Calculated properties

formula, method, remark, result
TiAl(101) on top of rhombohedral perovskite-type LaAlO3(10−14), r²SCAN+rVV10 with HSE06 band edges, -, n-SBH 0.98 eV
C15 YNi2(100)/orthorhombic Ca2Sn(001) interface, r²SCAN+rVV10, this method failed a lab check: work of separation, work of separation W_sep 1.92 J m-2
crystalline RhTa on amorphous HfO2 with 4.5 O/nm² between them, r²SCAN with HSE06 band edges, a learned potential made the glass; doubtful, p-SBH 3.448 eV
monolayer PtS2 on Au(111), r²SCAN+rVV10, -, work of adhesion W_adh for rigid separation 0.751 J m-2; interlayer spacing at the contact 2.551 Å; work function Φ of the contact 5.194 eV; sheet-induced vacuum level shift -0.122 eV
Al(001) on top of C(111) (diamond type), r²SCAN+rVV10 with HSE06 band edges, -, n-SBH 4.00 eV
monolayer WSeTe stacked on monolayer SnSe2, HSE06 with r²SCAN's spin-orbit shift, "unreliable, as it has next to no gap", calculated band gap of SnSe2 1.452 eV; calculated band gap of WSeTe 1.493 eV
1T-TaS2/antimonene monolayer contact, r²SCAN+rVV10, -, work of adhesion W_adh for rigid separation 0.280 J m-2; interlayer spacing at the contact 3.309 Å; work function Φ of the contact 5.195 eV; sheet-induced vacuum level shift -0.442 eV
Tc in Cu at 500 K, r2SCAN meta-GGA, -, free energy change per solute atom on segregation from the bulk to grain boundaries -0.299 eV; segregation energy at the most favourable site -0.410 eV; lattice volume expansion per solute atom 4.334 Å3
cubic CdS(110) covered by tetragonal CdGeAs2(110), r²SCAN+rVV10, not checked against measurements, valence band discontinuity ΔEv (positive if higher in CdGeAs2) 1.18 eV; conduction band discontinuity ΔEc (positive if higher in CdGeAs2) -0.21 eV
rutile RuO2(101)/grossite CaAl4O7(100) interface, r²SCAN+rVV10, -, smallest cross-interface atomic separation 1.86 Å; interface dipole Δ 0.71 eV
W(110) on PbWO4(101) (scheelite structure), r²SCAN+rVV10, -, metal–substrate distance 2.12 Å
interface of In0.0625Al0.9375As0.0625P0.9375 with GaAs on a (001) In0.25Al0.75P substrate, HSE06 with spin–orbit coupling, -, conduction band discontinuity ΔEc (positive if higher in GaAs) 0.351 eV; valence band discontinuity ΔEv (positive if higher in In0.0625Al0.9375As0.0625P0.9375) -1.038 eV; calculated band gap of In0.0625Al0.9375As0.0625P0.9375 2.073 eV; calculated band gap of GaAs 1.386 eV
Pm-3m MgPd(110) on Pm-3m NbIr3(110), r²SCAN+rVV10, -, work of separation W_sep 3.71 J m-2; smallest cross-interface atomic separation 2.55 Å; contact potential difference Φ(MgPd) − Φ(NbIr3) -0.47 eV
monoclinic Nb2O5(001)/cubic ScF3(110) interface, r²SCAN+rVV10, -, work of separation W_sep 1.39 J m-2; smallest cross-interface atomic separation 2.00 Å; interface dipole Δ -2.01 eV
tetragonal TiSb2(110) contact on rhombohedral Ga2O3(01-12), r²SCAN+rVV10 with HSE06 band edges, this method failed a lab check: a barrier's change between two metals on one substrate, n-SBH 0.53 eV; p-SBH 4.11 eV
L10 NbIr(101)/α-AlAsO4(01-12) interface, r²SCAN+rVV10, this method failed a lab check: work of separation, work of separation W_sep 2.41 J m-2
D0a TaNi3(001) contact on SiO2(101) (P41212), r²SCAN+rVV10 with HSE06 band edges, this method failed a lab check: a barrier's change between two metals on one substrate, n-SBH 2.88 eV; p-SBH 4.67 eV
Pnma SrV2O6(101) on Pm-3m LaAlO3(110), r²SCAN+rVV10, -, work of separation W_sep 1.03 J m-2; smallest cross-interface atomic separation 2.42 Å; interface dipole Δ -0.26 eV
interface of InxAl1−xAs (x = 0.4375) with InxAl1−xP (x = 0.6875) on a (110) InP substrate, HSE06 with spin–orbit coupling, -, conduction band discontinuity ΔEc (positive if higher in In0.6875Al0.3125P) -0.011 eV; valence band discontinuity ΔEv (positive if higher in In0.4375Al0.5625As) 0.225 eV; calculated band gap of In0.4375Al0.5625As 1.497 eV; calculated band gap of In0.6875Al0.3125P 1.712 eV
tetragonal LaOBr(001)/fcc Rh(100) interface, r²SCAN+rVV10, this method missed its lab check, electronic contribution to the film's out-of-plane dielectric constant 4.26
orthorhombic SrRuO3(010) contact on cubic ZnSe(100), r²SCAN+rVV10 with HSE06 band edges, this method failed a lab check: a barrier's change between two metals on one substrate, n-SBH 0.81 eV; p-SBH 1.53 eV
ErH2 on AlGaAs2(001), r²SCAN with HSE06 band edges, this method failed its lab check; 4f levels left out, n-SBH 0.56 eV; p-SBH 1.18 eV
"tetragonal InGaSb2(112) [zincblende (110)] covered by tetragonal HgCdTe2(112) [zincblende (110)], lattice match 4", r²SCAN+rVV10 with HSE06 band edges, not checked against measurements, valence band discontinuity ΔEv (positive if higher in HgCdTe2) -0.48 eV; conduction band discontinuity ΔEc (positive if higher in HgCdTe2) -0.16 eV
VB on 3C-SiC(001), r²SCAN with HSE06 band edges, this method failed its lab check, n-SBH 0.09 eV; p-SBH 2.13 eV